r2SCAN+rVV10 gives the reaction Ga-O + H2 → Ga-H + H-O of one molecule with one Ga-O bond in a-Ga$_{2}$O$_{3}$ (at one 1.92 Å bond picked as typical, with the attacked Ga bonded to 5 O, and the leaving O to 3 Ga at angles of 113° and 115° to the bond, at the transition state) (remark: a learned potential made the glass; reducing the cations instead may be far more favourable; a higher saddle may lie on the way) a Bader charge of the attacked Ga of 1.90 e, a Bader charge of the leaving O of -1.27 e, a Bader charge of the molecule's attacking H of -0.32 e and a Bader charge of the transferred H of 0.34 e.

r2SCAN+rVV10 gives the reaction Ga-O + HBr → Ga-Br + H-O of one molecule with one Ga-O bond in a-InGaZnO$_{4}$ (at one 1.87 Å bond picked for a low transition state, with the attacked Ga bonded to 5 O, and the leaving O to 2 Ga and 1 Zn at angles of 115° and 123° to the bond, before the molecule comes) (remark: a learned potential made the glass) a Bader charge of the attacked Ga of 1.94 e and a Bader charge of the leaving O of -1.29 e.